Task: estimate the r2SCAN+rVV10//rev-vdW-DF2 result for the reaction N2H4* → 2 NH2* on Ir(211) precovered with 1.6 (EtCp) per nm² (1.82 nm² cell) (remark: not checked against measurements).
Answer: energy change of the surface reaction, each species adsorbed on its own -2.62 eV